DFT results

According to DFT (LDA), tetragonal barium peroxide (100) (I4/mmm) (20.8 Å film) has a calculated minimum direct band gap of 1.656 eV.
According to PET-OMAD-S (machine-learned potential), AgCu (101) (P4/nmm) (8.3 Å film) has an E_surf of 1.4 J/m^2.
At the SCAN level, NbW3Si8 (P4/mmm) shows a N(E) within ~0.4 eV of E_F of 0.188 states/eV per atom.
According to r2SCAN+rVV10, the neutral silver vacancy in a sheet of AgCoCl3 (20-atom cell) (remark: not the ground state) has a WF of 6.7 eV.